We ran HSE06 on W_i in wurtzite gallium nitride (P63mc) (charge +3, spin 1/2, about Cs symmetry, nucleus: Ga with 4 N at 1.86 to 2.12 Å and 1 Ga at 2.48 Å, 3.29 Å from the atom with the most spin, mean of 2 alike) (remark: the isotropic part lacks core polarization) and found that its smallest-magnitude principal value of the ⁶⁹Ga hyperfine tensor is 74.1 MHz, its middle principal value of A(⁶⁹Ga) by magnitude is 74.9 MHz and its gallium-69 hyperfine parameter along the principal axis of strongest coupling is 85.1 MHz.